Calculated properties

* Si in Fd$\bar{3}$m, primary knock-on silicon atom, primary knock-on atom with 4 bonds to Si, given 15.7 eV of kinetic energy along [-1 -0.32 -0.49], 54° from head-on with a bonded neighbor, aimed 0.6 Å wide of the Si atom 4.5 Å ahead, one 144-atom simulation at 0 K: r²SCAN molecular dynamics recoil atom displacement after 3.26 fs 0.34 Å, recoil atom displacement after 5.49 fs 0.56 Å, recoil atom displacement after 7.8 fs 0.78 Å, recoil atom displacement after 11.46 fs 1.12 Å, recoil atom displacement after 16.64 fs 1.56 Å, recoil atom displacement after 25.01 fs 2.22 Å
* MgO in Fm$\bar{3}$m, primary knock-on oxygen atom, single 20.6 eV recoil event in a 184-atom cell at 0 K, 6-fold Mg coordination, launched ~3° from [110] and 44° from the vector to a bonded neighbour, initial line of flight passing 0.2 Å from the O atom 3.0 Å ahead: r²SCAN molecular dynamics recoil atom displacement after 2.87 fs 0.45 Å, recoil atom displacement after 3.61 fs 0.56 Å, recoil atom displacement after 5.95 fs 0.89 Å, recoil atom displacement after 8.65 fs 1.22 Å, recoil atom displacement after 13.38 fs 1.65 Å, recoil atom displacement after 18.23 fs 1.97 Å